When the (10-11) face of Cs3Hg2MnCl9 (R-3m, #166) is calculated with r2SCAN+rVV10 (remark: edges about 0.5 eV deeper on a face of like energy), the semilocal electron affinity χ = E_vac − EC is 4.41 eV and the ionization energy (IE) calculated with a semilocal XC functional is 5.45 eV.
We ran r2SCAN+rVV10 on the (10-11) face of Ag2PbSe2 (P-3m1, #164) and found that its semilocal electron affinity χ = E_vac − EC is 4.38 eV and its ionization energy (IE) calculated with a semilocal XC functional is 4.97 eV.